* PdSO$_{4}$ (C2/c), n-type conduction: HSE06 + spin-orbit coupling thermopower S with 1e+18 carriers/cm³ at 900 K -770 uV/K, thermopower S with 1e+19 carriers/cm³ at 900 K -572 uV/K, thermopower S with 1e+20 carriers/cm³ at 900 K -374 uV/K, thermopower S with 1e+21 carriers/cm³ at 900 K -180 uV/K
* beta-GaN, mobile holes (h⁺): HSE06 + spin-orbit coupling thermopower S with 1e+18 carriers/cm³ at 900 K 766 uV/K, thermopower S with 1e+19 carriers/cm³ at 900 K 568 uV/K, thermopower S with 1e+20 carriers/cm³ at 900 K 370 uV/K, thermopower S with 1e+21 carriers/cm³ at 900 K 182 uV/K
* RbC$_{4}$N$_{5}$ (P2$_{1}$/c), mobile holes (h⁺): HSE06 + spin-orbit coupling (remark: The holes are so heavy that they may hop rather than move in bands, which the calculation assumes) thermopower S with 1e+18 carriers/cm³ at 900 K 793 uV/K, thermopower S with 1e+19 carriers/cm³ at 900 K 594 uV/K, thermopower S with 1e+20 carriers/cm³ at 900 K 396 uV/K, thermopower S with 1e+21 carriers/cm³ at 900 K 193 uV/K
* Rh$_{4}$InLiO$_{8}$ (F$\bar{4}$3m), mobile holes (h⁺): HSE06 + spin-orbit coupling thermopower S with 1e+18 carriers/cm³ at 900 K 888 uV/K, thermopower S with 1e+19 carriers/cm³ at 900 K 690 uV/K, thermopower S with 1e+20 carriers/cm³ at 900 K 491 uV/K, thermopower S with 1e+21 carriers/cm³ at 900 K 294 uV/K
* Ni$_{4}$Zr$_{2}$HfSb$_{4}$ (I$\bar{4}$2m), mobile holes (h⁺): r2SCAN + spin-orbit coupling (remark: The undoped crystal's own electrons and holes change the coefficient by 10 μV/K or more up to 10¹⁸ per cm³ at 600 K and up to 10¹⁹ at 900 K, and the second set's often at heavier doping and lower temperature too. Those values, of which some even have their sign reversed, hang on the gap, and on giving electrons and holes the same relaxation time. HSE06 gives these bands a gap of 0.82 eV) thermopower S with 1e+18 carriers/cm³ at 900 K -90 uV/K, thermopower S with 1e+19 carriers/cm³ at 900 K 326 uV/K, thermopower S with 1e+20 carriers/cm³ at 900 K 379 uV/K, thermopower S with 1e+21 carriers/cm³ at 900 K 192 uV/K
* SrBa$_{3}$Sb$_{2}$O$_{9}$ (P$\bar{1}$), mobile holes (h⁺): HSE06 + spin-orbit coupling (remark: The holes are so heavy that they may hop rather than move in bands, which the calculation assumes) thermopower S with 1e+18 carriers/cm³ at 900 K 827 uV/K, thermopower S with 1e+19 carriers/cm³ at 900 K 629 uV/K, thermopower S with 1e+20 carriers/cm³ at 900 K 431 uV/K, thermopower S with 1e+21 carriers/cm³ at 900 K 234 uV/K
* tetragonal PtS, mobile holes (h⁺): r2SCAN + spin-orbit coupling (remark: The undoped crystal's own electrons and holes change the coefficient by 10 μV/K or more up to 10¹⁸ per cm³ at 600 K and up to 10¹⁹ at 900 K, and the second set's often at heavier doping and lower temperature too. Those values, of which some even have their sign reversed, hang on the gap, and on giving electrons and holes the same relaxation time. r2SCAN usually makes a gap too narrow. HSE06 gives these bands a gap of 1.48 eV) thermopower S with 1e+18 carriers/cm³ at 900 K -22 uV/K, thermopower S with 1e+19 carriers/cm³ at 900 K 420 uV/K, thermopower S with 1e+20 carriers/cm³ at 900 K 352 uV/K, thermopower S with 1e+21 carriers/cm³ at 900 K 186 uV/K
* RbCuPdSe5 (P21/m), holes: r2SCAN + spin-orbit coupling (remark: The undoped crystal's own electrons and holes change the coefficient by 10 μV/K or more up to 10¹⁸ per cm³ at 900 K, and the second set's often at heavier doping and lower temperature too. Those values hang on the gap, and on giving electrons and holes the same relaxation time. r2SCAN usually makes a gap too narrow. HSE06 gives these bands a gap of 1.75 eV) thermopower S with 1e+18 carriers/cm³ at 900 K 454 uV/K, thermopower S with 1e+19 carriers/cm³ at 900 K 560 uV/K, thermopower S with 1e+20 carriers/cm³ at 900 K 368 uV/K, thermopower S with 1e+21 carriers/cm³ at 900 K 174 uV/K